formula	space group	system	method	remark	result
rhombohedral RbBO2	R-3c	calculated at 300 K	DFT-r2SCAN	-	cutoff frequency for 50% of the phonon heat transport in 100 nm grains 42 1/cm; cutoff frequency for 90% of the phonon heat transport in 100 nm grains 115 1/cm
amorphous Sc0.9Nd0.1O1.5/GaN interface	-	-	DFT-r2SCAN	a learned potential made the glass	density of the insulating layer 4.100 g/cm^3; ε∞ of the gate dielectric 4.208
cubic Cs2NaMoBr6	Fm-3m	-	r2SCAN + spin-orbit coupling	-	local orbital moment on Mo for spin quantisation along the c axis -0.019 μB; Mo orbital magnetic moment (spin quantization axis along a) -0.019 μB
tetragonal LaBiV2O8	I-4m2	-	DFT-r2SCAN	-	La RMS displacement per axis at 298 K 0.078 Å; Bi RMS displacement per axis at 298 K 0.108 Å; V RMS displacement per axis at 298 K 0.079 Å; O RMS displacement per axis at 298 K 0.114 Å
TlCd2MnBr8	P-1	-	r2SCAN+U+rVV10 shifted to the HSE06 gap	-	optical absorption coefficient for vertical transitions at a wavelength of 589 nm 11 per μm; ideal solar cell efficiency for a 0.5 μm thick absorber with direct absorption only 25.2 %
cubic InAl3P4	P-43m	point defect Ni_In, at the defect's most favorable μ limit	r2SCAN with HSE06 band edges	-	defect formation enthalpy with the Fermi energy at midgap 1.85 eV
hexagonal AlB2(0001) on rhombohedral MgPdF6(01-12)	-	-	r2SCAN+rVV10	-	interface dipole potential step ΔV -3.31 eV
Ca6MoO8	I4/mmm	Mo 3d core level, reference: molybdenum, in space group 229	DFT-r2SCAN	-	EB referred to the valence-band maximum (VBM) 228.41 eV; chemical shift of the core level 0.51 eV; core-level shift in the initial-state approximation 0.83 eV; final-state contribution to the CLS -0.31 eV
orthorhombic Ca8ZnIn2	Immm	-	DFT-r2SCAN	-	zinc electric field gradient (Vzz) 6.07 ×10²¹ V/m²; ηQ(Zn) 0.01; modulus of the zinc nuclear quadrupole coupling e²Qq/h 17.9 MHz; position of the highest-frequency peak in the zinc NQR spectrum 5.37 MHz; indium electric field gradient (Vzz) -6.24 ×10²¹ V/m²; ηQ(In) 0.55
orthorhombic CaAu2Al5	Immm	-	DFT-r2SCAN	-	modulus of the gold nuclear quadrupole coupling e²Qq/h 76.7 MHz; position of the highest-frequency peak in the gold NQR spectrum 41.3 MHz
triclinic ZnMoO4	-	calculated at 300 K	DFT-r2SCAN	-	grain-interior phonon thermal conductivity parallel to a at 100 nm grain size 1.4 W m⁻¹ K⁻¹; lattice thermal conductivity κL of an individual 100 nm crystallite along the c axis 1.2 W m⁻¹ K⁻¹
orthorhombic In5GaSn2	Pbam	-	DFT-r2SCAN	-	energy above the convex hull 94 meV per atom
orthorhombic CoRu4Ir	Amm2	-	r2SCAN + spin-orbit coupling	-	magneto-crystalline anisotropy energy density K_MCA 0.17 MJ/m³; anisotropy energy E_ani 0.084 meV per magnetic atom
Zn0.375Ni0.625WO4	P2/c	configurationally random alloy	r2SCAN+U	-	net spin magnetic moment per atom 0.00 μB per atom
monoclinic K3Al2As3	P2_1/m	point defect Al_i	r2SCAN+rVV10 with HSE06 band edges	-	(0/-1) defect level below the bottom of the conduction band 0.62 eV
LiUNpSe4	Imma	-	r2SCAN+rVV10	-	density of states at the Fermi energy including spin-orbit interaction 0.22 per eV per atom
monoclinic Ca2ScIrO6	P2_1/c	193Ir Mössbauer spectroscopy	DFT-r2SCAN	-	quadrupole splitting (QS) at the Ir site -0.83 mm/s; iridium electric field gradient (Vzz) -5.03 ×10²¹ V/m²; ηQ(Ir) 0.64
rhombohedral LaAlO3	R-3c	Hf on Al's site next to Hf on Al's site	DFT-HSE06	the host may rearrange around Hf_Al–Hf_Al(0)	M_tot (q = 0) 0 μB
TiF2	Pc	-	r2SCAN+U+rVV10 shifted to the HSE06 gap	-	refractive index at 589 nm normal to the bc plane 1.60; refractive index along the c axis at 589 nm 3.68; index of refraction for b-polarized light (589 nm) 3.35
Fe3(AsO4)2(O2)4	P-1	-	r2SCAN+U	-	per-atom electron population of the occupied Fe(3d) states 5.7; occupied Fe 3d band center relative to the valence band maximum -5.86 eV; per-atom electron population of the occupied As(4s) states 0.5; occupied As 4s band center relative to the valence band maximum -9.56 eV; per-atom electron population of the occupied As(4p) states 1.2; occupied As 4p band center relative to the valence band maximum -5.56 eV
orthorhombic Cu2ZnSnSe2S2	Fmm2	-	DFT-r2SCAN	-	√⟨u_a²⟩ of Cu at 298 K 0.134 Å; √⟨u_b²⟩ of Cu at 298 K 0.122 Å; Cu c-axis RMS displacement at 298 K 0.132 Å; √⟨u_a²⟩ of Zn at 298 K 0.111 Å; √⟨u_b²⟩ of Zn at 298 K 0.112 Å; Zn c-axis RMS displacement at 298 K 0.112 Å
triclinic Ag5Zn2Al2	P-1	-	DFT-r2SCAN	-	elastic stiffness C46 -1.1 GPa
monoclinic ZrO2	-	point defect Co_Zr	r2SCAN with HSE06 band edges	-	(+3/+2) defect level above the top of the valence band 0.41 eV
rhombohedral Sc4NiIrCu2	R-3m	193Ir Mössbauer spectroscopy	DFT-r2SCAN	-	quadrupole splitting (QS) at the Ir site -0.31 mm/s; iridium electric field gradient (Vzz) -2.01 ×10²¹ V/m²; ηQ(Ir) 0.00